DFT results

According to RPBE, KBiHf<sub>2</sub>O<sub>6</sub> [Pmm2, orthorhombic] (+3% uniaxial strain along [010]) (remark: doubtful) has an average electron effective mass of 1.26 m_0. At the r²SCAN level, Si<sub>2</sub>GeO<sub>6</sub> [C222, orthorhombic] (+2% biaxial strain in the (010) plane) shows an average electron effective mass of 0.53 m_0. At the rev-vdW-DF2 level, WMoS<sub>2</sub>Se<sub>2</sub> [Pm, monoclinic] (+3% biaxial strain in the (001) plane, other dimensions held) (remark: doubtful) shows an average electron effective mass of 0.57 m_0. At the PBE+D3(BJ) level, In<sub>2</sub>TeSe [R3m, rhombohedral] (-1.5% biaxial strain in the (0001) plane) (remark: doubtful: the gap is so narrow that the bands may be inverted) shows an average electron effective mass of 0.06 m_0. According to r²SCAN, Mg<sub>5</sub>Zn<sub>2</sub>O<sub>7</sub> [C2/m, monoclinic] (+4.5% uniaxial strain along [010], other dimensions held) has an average electron effective mass of 0.32 m_0. According to PBE, SnCdGe<sub>2</sub>N<sub>4</sub> [Cm, monoclinic] (on the lattice of SnZnGe2N4) (remark: doubtful: the gap is so narrow that the bands may be inverted) has an average electron effective mass of 0.49 m_0. At the LDA level, SnGe<sub>2</sub>N<sub>4</sub> [Imma, orthorhombic] (+1.5% biaxial strain in the (001) plane) shows an average electron effective mass of 0.11 m_0. At the r²SCAN level, SiGe [R-3m, rhombohedral] (+1% uniaxial strain along [0001]) shows an average electron effective mass of 0.22 m_0. According to GLLB-SC, elpasolite Cs<sub>2</sub>NaYCl<sub>6</sub> (at 1 GPa) has an average electron effective mass of 1.27 m_0. According to LDA, InAlO<sub>3</sub> [R32, rhombohedral] has an average electron effective mass of 0.25 m_0. At the PBEsol+U level, Na2MoO4 [Fd-3m] (+1% uniaxial strain along [001]) (remark: doubtful: the result may have an error that comes from the set-up or the analysis) shows an average electron effective mass of 4.47 m_0. At the MS2 level, AgBi2S3Br [P21/m] (-1.2% uniaxial strain along [100]) shows an average electron effective mass of 0.32 m_0.